## monoclinic (P21/c) ZrO2 with Bi on 18.8% of the cation sites and compensating vacancies on 4.69% of the O sites, stress-free, one quasi-random Zr26Bi6O61 cell
r2SCAN+rVV10 results
⟨Z*⟩ of Bi: 4.45 e
⟨Z*⟩ of Zr: 5.33 e
⟨Z*⟩ of O: -2.71 e